Computed values

## low-density amorphous InGaZnO4 (5.24 g/cm³), O atom (neighbours Ga at 1.83 Å (which has 3 O), In at 2.15 Å (5 O), In at 2.17 Å (5 O); 2.78 Å from the defect) at an O vacancy (charge +1; the missing O was bonded to 2 Ga and 2 Zn; nearest metals Ga at 1.7 Å, Zn at 2.1 Å, Zn at 2.3 Å, Ga at 2.6 Å and Zn at 3.5 Å)
LAK on r2SCAN geometries results
remark: a learned potential made the glass; the structure isn't a minimum in HSE06; this form is never the stable one in HSE06
local s spin magnetization inside the PAW sphere: 0.007 electrons
spin-up minus spin-down p occupancy of the atom's PAW sphere: 0.056 electrons